DFT results

Calculations on AgAl3CuLa [P-6m2, hexagonal] (in the unit cell of LaAgCuZn3) with LDA yield an electronic density of states near the Fermi level (within about 0.2 eV) of 0.279 states/eV per atom. With BEEF-vdW, we obtain for Al2As3PSr3 [C2, monoclinic] a calculated VBM–CBM gap of 1.38 eV.